{"formula": "V_O containing one H in a-SnO₂", "case": "H sitting 1.71 Å from the Sn it is bonded to, first O neighbour of H at 2.54 Å, defect in the -1 charge state", "xc": "r²SCAN", "remark": "a learned potential made the glass; this method's wavenumbers just missed their lab check", "maximum harmonic vibrational wavenumber of H [cm-1]": 1864, "net atomic charge of H from Bader analysis [e]": -0.29}
{"formula": "interstitial hydrogen in amorphous indium germanium oxide (In:Ge = 5:1)", "case": "H sitting 1.51 Å from the Ge it is bonded to, first O neighbour of H at 2.22 Å, defect in the -1 charge state", "xc": "r²SCAN", "remark": "a learned potential made the glass; this method's wavenumbers just missed their lab check", "maximum harmonic vibrational wavenumber of H [cm-1]": 2157, "net atomic charge of H from Bader analysis [e]": -0.30}
{"formula": "substitutional hydrogen on an oxygen site, H_O, in amorphous indium gallium tin oxide (In:Ga:Sn = 1:1:1)", "case": "defect charge +1, H bridging Sn and In at 1.74 and 2.37 Å respectively, H to nearest O 2.28 Å", "xc": "r²SCAN", "remark": "a learned potential made the glass; this method's wavenumbers just missed their lab check", "maximum harmonic vibrational wavenumber of H [cm-1]": 1814, "net atomic charge of H from Bader analysis [e]": -0.43}
{"formula": "substitutional hydrogen on an oxygen site, H_O, in amorphous indium tungsten zinc oxide (In:W:Zn = 3:1:2)", "case": "defect charge -1, H bridging Zn and In at 1.66 and 1.82 Å respectively, H to nearest O 2.39 Å", "xc": "r²SCAN", "remark": "a learned potential made the glass; this method's wavenumbers just missed their lab check", "maximum harmonic vibrational wavenumber of H [cm-1]": 1800, "net atomic charge of H from Bader analysis [e]": -0.42}
{"formula": "interstitial H in amorphous In-Ga-Sn oxide (In:Ga:Sn = 4:1:1)", "case": "charge -1, with H bonded to In at 1.85 Å, In at 1.99 Å, and 2.58 Å from the nearest O", "xc": "r²SCAN", "remark": "a learned potential made the glass; this method's wavenumbers just missed their lab check", "maximum harmonic vibrational wavenumber of H [cm-1]": 1574, "net atomic charge of H from Bader analysis [e]": -0.47}